4H-SiC (P63mc), As on Si's site next to a vacancy of C, in its lowest form at each charge
functional: DD-r2SCAN
remark: its two charges lie on unlike sites or axes; not checked against measurements
(+/0) defect level above the top of the valence band: 2.25 eV
pressure coefficient of ε(+1/0) − E_V: 0 meV/GPa
d[E_C − ε(+1/0)]/dP: 3 meV/GPa

a-InGaZnO4 model prepared by cooling at 3 K/ps, Ga atom (bonded to 4 O at 1.81 to 1.92 Å) (the lower in coupling of 2 such), pristine, quenched model 2
functional: LAK on r2SCAN geometries
remark: such values missed their lab check; a learned potential made the glass
⁷¹Ga quadrupole coupling constant (C_Q): -16.5 MHz

the gas-phase dissociation SO(OH)2 → S(OH)2 + O, parent molecule: sulfurous acid
functional: r2SCAN-D4//ωB97X-D3(BJ)
remark: not checked against measurements
bond dissociation energy at 0 K: 5.10 eV

InP (#216), 1/2[1-10](110) slip
functional: r2SCAN
remark: not checked against measurements
γ_usf, relaxed parallel as well as perpendicular to the slip plane: 1206 mJ/m²
fractional slip displacement at the energy maximum, with lateral as well as normal relaxation: 0.5

wurtzite Al0.67Sc0.33N containing 8.33 at.% gallium relative to total cations, (0001) film, +2% biaxial strain, one Al28Sc16Ga4N48 SQS
functional: LDA
remark: the same calculation in r2SCAN+rVV10 missed its lab check
k_t^2: 38.7 %

amorphous Ta2O5 with 4.7 OH/nm², tetrakis(dimethylamido)molybdenum adsorbed, cell footprint 1.27 nm²
functional: r2SCAN+rVV10
remark: one patch of a glass that a learned potential made; the slab has a lower form
difference in cell dipole moment, after minus before adsorption (positive if its positive end points outward): 0.66 e Å
zero-point vibrational energy correction to E_ads: 0.30 eV
harmonic adsorption entropy at 250 °C and 1 bar: -318 J/(mol K)

interstitial hydrogen in a monoclinic HfO2(010) stack between TiN(001) electrodes, enriched by 3.7 O per nm², m-HfO2, interface 1, distance to outer electrode plane 10.9 Å, defect density 9.4×10¹³/cm²
functional: r2SCAN
remark: one site in one model
stable charge state for E_F at the electrode Fermi level: 1 e
electrons donated by the defect to the electrode (Bader): 0.58
Bader charge of the H atom: 0.59 e
shortest bond distance from the H atom, to a neighboring O: 0.980 Å

wurtzite GaN containing 16.7 at.% yttrium relative to total cations, (0001) film, +2% epitaxial strain, one Ga40Y8N48 SQS supercell, single-domain state
functional: r2SCAN
remark: not checked against measurements
stiffness coefficient C11: 263 GPa
stiffness coefficient C12: 109 GPa
stiffness coefficient C13: 101 GPa
stiffness coefficient C33: 255 GPa
stiffness coefficient C44: 84 GPa

B20 CoSi(001) / 4 atomic planes of bcc Ta(110) / B20 CoSi(001) junction, bottom-to-top order, 5:12:5 commensurate interface supercell (surface cells per layer), max. strain 3.2%, layer-to-layer twist of close-packed rows 8°, then 8°
functional: LDA + Landauer transport
remark: the same calculation in r2SCAN missed its lab check on sharp joins of pure metals; an idealized interface; sensitive to the cell, as the crystal has few channels; its magnetic state is unsure
spin-up RA product: 75.5 fΩ m²
specific resistance for spin-down electrons: 75.5 fΩ m²

gas-phase EI fragmentation CrOCl4 + e⁻ → [CrOCl3]⁺ + Cl + 2e⁻
functional: PBE0-D3(BJ)//ωB97X-D3(BJ)
remark: not checked against measurements; the double hybrid and the other functionals disagree
thermochemical threshold at 0 K: 10.80 eV

gaseous GaF3(C2H4), name: (ethylene)trifluorogallium
functional: ωB97M-V//ωB97X-D3(BJ)
remark: not checked against measurements
vertical ionization potential: 12.30 eV
adiabatic IP (cation fragments into a weakly bound complex): 10.46 eV
adiabatic EA with rearrangement of the anion: 1.80 eV
anion VDE (rearranged anion structure): 3.22 eV

RuTi (Pm-3m), Al migration by the vacancy mechanism, on Ti's site, paired with a vacancy of Ti
functional: RPBE on r2SCAN geometries
remark: the same calculation in r2SCAN missed its lab check; an upper bound
Q at fixed vacancy concentration: 2.66 eV

gas-phase dissociative ionization e⁻ + dmae → (CH3)2NCH2CH2 + O⁺ + 2 e⁻, parent molecule: 2-dimethylaminoethoxyl radical
functional: ωB97M-V//ωB97X-D3(BJ)
remark: not checked against measurements; unsure, as CCSD(T) disagrees
thermochemical threshold at 0 K: 17.84 eV

monoclinic HfO2 (#14), titanium interstitial defect (Ti(i))
functional: HSE06
shortest Ti–O bond length, q = -2: 2.07 Å

Al0.75Sc0.25N with 16.7% cation-site Y doping in the layered-hexagonal (h-BN-type) phase, layers held planar, Al28Sc12Y8N48 SQS supercell, one configuration, coherent with wurtzite (0001) at -1% biaxial strain
functional: r2SCAN+rVV10
volume per cation site: 22.34 Å3
lattice parameter ratio c/a: 1.413
mean biaxial stress (tension positive): -23.8 GPa

gas-phase dissociation SnH3(NHMe) → SnH3 + NHMe
functional: r2SCAN-D4//ωB97X-D3(BJ)
remark: not checked against measurements
bond dissociation energy at 0 K: 2.54 eV

HF2⁻-mediated Si–O bond scission in the SiO2 model cluster Si(OSiH3)3-OSiH3 in water, associative pathway, 3 additional explicit waters, etchant concentration 1 mol/L
functional: LC-ωPBE-D3(BJ)/SMD//B3LYP-D4
remark: this method missed its lab check; the vibrations don't confirm a saddle
Gibbs energy ΔG of transition state 2 (transfer of hydrogen) relative to the infinitely separated reactants at 25 °C: 48.8 kJ mol⁻¹

amorphous indium gallium zinc oxide with an atomic ratio of In:Ga:Zn = 1:1:4, Ga atom (bonded to 4 O; 3.74 Å from the defect) at an O vacancy (charge 0; the missing O was bonded to 2 In and 2 Zn; nearest metals In at 1.8 Å, In at 2.2 Å, Zn at 2.4 Å, Zn at 3.0 Å and Zn at 3.4 Å)
functional: HSE06 on r2SCAN geometries
remark: such values missed their lab check; a learned potential made the glass; it may ionize in a larger cell
⁷¹Ga quadrupole coupling constant (C_Q): 14.1 MHz

*CCHCH2CHCCH2CH2CHO + *O → *CCHCH2CCCH2CH2CHO + *OH on Ru(0001)
functional: optB88-vdW//rev-vdW-DF2
remark: not checked against measurements
surface reaction energy ΔE, each adsorbate in its own cell: -0.08 eV

H-terminated Si(100)-(2×1) (one H per dimer atom), O atom (in ClMoO2; bonded to Mo; one of 2 alike) of the adsorbed product of the step Si-H* + MoO2Cl2 → Si-MoO2Cl* + HCl, areal coverage of 0.85 per square nanometer
functional: PBEsol ΔSCF on r2SCAN+rVV10 geometries
remark: not checked against measurements; the product may have lower forms; less sure, as electrons probably drifted into a level that the hole pulls down
O 1s core-level shift with respect to Mo-bound O in gaseous MoO2Cl2: -3.21 eV

gas-phase dissociative electron attachment e⁻ + Ga(SiMe3)Cl2 → GaCl2 + SiMe3⁻
functional: r2SCAN-D4//ωB97X-D3(BJ)
remark: not checked against measurements
thermochemical threshold at 0 K: 2.28 eV

pair of neutral Ag and Re atoms in vacuum, most stable electronic state found within the spin-unrestricted approach
functional: scalar-relativistic r2SCAN
total spin squared ⟨S²⟩ at an interatomic distance of 0.9 Å: 2.02
total spin squared ⟨S²⟩ at an interatomic distance of 1 Å: 2.02
total spin squared ⟨S²⟩ at an interatomic distance of 1.1 Å: 2.04
total spin squared ⟨S²⟩ at an interatomic distance of 1.2 Å: 2.01
total spin squared ⟨S²⟩ at an interatomic distance of 1.3 Å: 2.01
total spin squared ⟨S²⟩ at an interatomic distance of 1.4 Å: 6.01

gas-phase dissociation SiCl(OMe)⁺ → SiCl⁺ + OCH3
functional: ωB97M-V//ωB97X-D3(BJ)
remark: not checked against measurements
energy change on dissociation at 0 K: 2.79 eV

N at the Σ17 (530)[001] symmetric tilt boundary in bcc Mo, area per solute atom of 0.87 nm²
functional: r2SCAN
remark: this method missed its lab check
solute binding energy at the most stable site relative to an interstitial site in bulk Mo, negative if bound: -1.95 eV

organosilicate glass (SiCOH) with CH3/Si = 2/3 (Si27C18O45H54 model), reaction Si-CH3 + H2O → Si-OH + CH4 of one molecule with one Si-CH3 bond, at one 1.84 Å bond picked for a low product, with the attacked Si bonded to 3 O and 1 C, and the leaving C to 3 H and 1 Si at angles of 107°, 112° and 113° to the bond, in the product
functional: r2SCAN+rVV10
remark: the glass is a bond-switching model
distance between the attacked Si and the O of the molecule: 1.62 Å

Mo_i in a-SiOCN:H (11% H), midgap Fermi level
functional: PBEsol on r2SCAN geometries
remark: not checked against measurements; the glass is a bond-switching model; no lower charge was tried
most stable charge state: 0.00 e

Ca-substituted polar orthorhombic ZrO2 with Ca on 3.12% of cation sites, having compensating vacancies on 1.56% and uncompensated vacancies on 1.56% of its O sites, zero stress, single Zr31CaO62 SQS, homogeneous polarization switching via the tetragonal phase
functional: r2SCAN+rVV10
mean anion shift relative to the cation sublattice: 0.539 Å
effective charge of an anion over its travel: -1.97 e

ordered Hf0.5Zr0.5O2 (#7), platinum-for-hafnium substitution (Pt(Hf)), overall spin moment 1 μB when the defect charge is -3, 0 μB when it is -4
functional: HISS
remark: it has rearranged away from the named sites; one charge is never the lowest (negative U); this method missed its lab check
(3-/4-) defect level above the top of the valence band: 4.55 eV
(3-/4-) defect level below the bottom of the conduction band: 1.94 eV

gas-phase reaction W(CO)5(py) → W(CO)5 + pyridine, py: pyridine
functional: a collision-limit estimate on PBE0-D3(BJ)
remark: not checked against measurements
upper-bound log10 k(p→∞) at 200 °C, with k in s⁻¹: 1.3
upper-bound log10 k(p→∞) at 300 °C, with k in s⁻¹: 4.4
upper-bound log10 k(p→∞) at 400 °C, with k in s⁻¹: 6.6

scandium-doped tetragonal ZrO2 (P42/nmc), 6.25% of cation sites, with O vacancies on 1.56% (compensating) plus 1.56% (uncompensated) of O sites, zero external stress, random alloy modelled by one Zr30Sc2O62 SQS
functional: r2SCAN+rVV10
Born effective charge Z* of Sc (average): 4.03 e
Born effective charge Z* of Zr (average): 5.37 e
Born effective charge Z* of O (average): -2.73 e

a-GaZnO (Ga:Zn = 1:2), Zn atom (bonded to 4 O at 1.89 to 2.04 Å), pristine, quenched model 1
functional: LAK on r2SCAN geometries
remark: such values missed their lab check; a learned potential made the glass
⁶⁷Zn quadrupole coupling constant (C_Q): 22.5 MHz

Si2N2O (#36), germanium-for-silicon substitution (Ge(Si)), charge -1, spin 1/2, about C1 symmetry, nucleus: Ge with 1 O at 1.89 Å and 3 N at 1.89 to 1.95 Å, part of the defect and with the most spin
functional: HSE06
remark: this charge is never the stable one
C_Q(⁷³Ge): 29.0 MHz
EFG asymmetry (V_xx − V_yy)/V_zz: 0.76
Voronoi spin population of the atom: 0.431 electrons
l = 0 projected spin population in the atom's PAW sphere: 0.206 electrons
N_p↑ − N_p↓ in the atom's PAW sphere: 0.086 electrons
d contribution to the site's PAW-sphere spin magnetisation: 0.013 electrons